Computed values

With r2SCAN meta-GGA, we obtain for Co10MoWSi8 in I4/mmm a density of states within about 0.4 eV of the Fermi energy of 0.312 states/eV per atom, a spin polarisation in the vicinity of the Fermi level of 30.43 % and a largest atomic spin magnetic moment of 0.914 Bohr magnetons.